Relaxed structures from a DFT study of the gas-phase protolysis B(CH3)2(OH) + H2O → B(CH3)(OH)2 + CH4

They can include metastable forms and fragments. Learned potentials proposed many of the starting structures.

A free molecule (1 B, 2 C, 7 H and 1 O atoms, singlet), relaxed in ωB97X-D3(BJ):
11
pbc="F F F"
C -0.396 -1.222 -0.772
H -0.346 -1.369 -1.861
H 0.213 -1.997 -0.279
H -1.438 -1.409 -0.454
B 0.033 0.227 -0.325
C 0.277 0.595 1.196
H 1.171 0.06 1.563
H 0.43 1.67 1.39
H -0.559 0.248 1.826
O 0.185 1.165 -1.313
H 0.43 2.033 -0.972

A free molecule (1 B, 1 C, 5 H and 2 O atoms, singlet), relaxed in ωB97X-D3(BJ):
9
pbc="F F F"
C 0.302 -0.979 0.437
H 0.577 -0.839 1.495
H 1.205 -1.335 -0.088
H -0.443 -1.787 0.375
B -0.219 0.342 -0.249
O -1.128 0.258 -1.269
H -1.347 1.128 -1.626
O 0.209 1.605 0.1
H 0.842 1.606 0.825
